First-principles data

stillwellite-type LaGeBO₅ [P3₁] by r²SCAN -> hydrostatic piezoelectric strain constant 0.8 pC/N, lowest eigenvalue of the piezoelectric strain tensor d_3jk (field along polar axis 3) -1.0 pC/N, largest shear component of the piezoelectric tensor d_ij 4.5 pC/N, k²_max (thickness-shear mode) 1.1 %, clamped-film sensing figure of merit 4.13 GV/m
ilmenite NaSbO3 [R-3] by Boltzmann equation in r2SCAN -> fractional contribution of intermode tunnelling to κ_ph at room temperature from the phonon Boltzmann equation in r2SCAN 2.27 %, κ_ph anisotropy (most conductive over least conductive direction) at room temperature in r2SCAN 3.84, smallest principal value of the lattice thermal conductivity tensor at room temperature calculated with the r²SCAN functional 3.12 W/(m K), mode-averaged phonon linewidth normalized by frequency at room temperature with the r2SCAN meta-GGA 1.3 %, average κ_L at room temperature (BTE, r2SCAN) 9.05 W/(m K)
HgSnS₃ [P2₁/m] by DD-RSH-CAM with spin-orbit coupling -> calculated DD-RSH-CAM minimum direct gap minus fundamental gap 0.00 eV
La₄GaTe₃ [P2/c] by r²SCAN -> net spin moment 0.00 Bohr magnetons per atom
Bi4O4Se3 [Cm] by HSE -> calculated energy gap 1.24 eV
Ag₂MgSiS₄ [I4̄2m] by ensemble Monte Carlo (on r2SCAN's valleys corrected by HSE06) -> mean electron velocity over the first 50 nm of travel (E = 100 kV/cm) 1.79 10⁷ cm/s, electron drift velocity at 100 kV/cm 1.76 10⁷ cm/s
MgWF₆(011̄2) [R3̄] by r²SCAN -> ionization potential 5.40 eV
ordered In₁.₅Al₀.₅O₃ [R3̄] by r²SCAN -> highest principal lattice thermal conductivity (LTC) at room temperature from an r2SCAN phonon BTE calculation 13.59 W/(m K)
Hf6C5 [C2/m] by r2SCAN+rVV10 -> G-modulus 169 GPa, tensile modulus 401 GPa
Ag₂CdSiTeSe₃ [Cm] by r2SCAN+rVV10 -> ΔE_f -0.34 eV/atom
Nb₄VO₁₂ [P1] by r2SCAN+U -> maximum longitudinal piezoelectric strain coefficient 25.8 pC/N, maximum longitudinal piezoelectric stress coefficient 3.65 C/m², maximum e31,f 2.13 C/m², hydrostatic piezoelectric strain constant 14.5 pC/N, largest shear component of the piezoelectric tensor d_ij 45.1 pC/N
BeCdSn₂Sb₄ [I4̄2m] by HSE (remark: without spin-orbit coupling) -> calculated energy gap 0.15 eV
Nb₄Ru [R3̄m] by r²SCAN -> calculated energy gap 0.00 eV
GaTiF₆ [P1̄] by r2SCAN+U, with HSE06's ε∞ -> ε_s 6.5
Ce₂ThO₆ [Immm] by Boltzmann equation in r2SCAN -> fractional contribution of intermode tunnelling to κ_ph at room temperature from the phonon Boltzmann equation in r2SCAN 7.44 %, ratio of κ_L in the most conductive direction to that in the least conductive at room temperature (Boltzmann transport, r²SCAN) 1.14, lattice thermal conductivity along the least conductive direction at room temperature (BTE, r2SCAN) 8.53 W/(m K), mean relative phonon linewidth at room temperature (BTE, r2SCAN) 2.35 %, directionally averaged lattice contribution to the thermal conductivity at room temperature (DFT, r2SCAN) 9.23 W/(m K)
Na2NiO2 [Cmc21] by HSE06+D3 -> ΔE_f -1.47 eV/atom